Formula  Symmetry  Case  Theory  Remark  Result
MoAs (molybdenum monoarsenide)  P6_3/mmc, No. 194  -  LAK  -  atomic volume 16.6 Å³/atom
ordered Cd0.5Hg0.5S0.5Se0.5  R3m, No. 160  uniaxial strain ∥ [0001]: +2.4%  PBEsol  -  lattice constant a 4.204 Å; lattice parameter c 21.21 Å; ρ 6.508 g/cc; avg. NN distance r_NN 2.571 Å; shortest bond length from S to its first coordination sphere 2.541 Å; distance from sulfur to the furthest atom in its first coordination sphere 2.575 Å
SnTe  -  sheet  HSE06@PBE  doubtful: the k-points may have missed a band edge, or a crossing of bands  ionisation energy 4.06 eV
Br2CrP2W  P-6m2, No. 187  at the lattice parameters of WMoP2Br2  LDA  -  density of states within about 0.2 eV of the Fermi energy 1.122 states/eV per atom; near-E_F spin polarization 33.02 %; largest local magnetic moment (spin contribution) 1.858 Bohr magnetons
ordered In0.5Ga0.5As0.75Sb0.25  Pm, No. 6  biaxial ε_∥ = +3%, (001) plane  PET-MAD-S 1.6 (machine-learned potential)  -  atomic volume 28.1 Å³/atom
KVF6 (potassium hexafluorovanadate(V))  P4_2/mcm, No. 132  -  r2SCAN  -  calculated E_CBM − E_VBM over the mesh k-points only (may exceed the true E_g, taken as 0 if below 0.1 eV) 3.29 eV
cubic lead zirconate  -  -  PET-MAD-S 1.6 (machine-learned potential)  -  lowest zone-centre optic mode frequency (negative when imaginary) -145.1 1/cm
ordered PbS0.5Se0.5  C2/m, No. 12  -  PBEsol  -  atomic volume 27.0 Å³/atom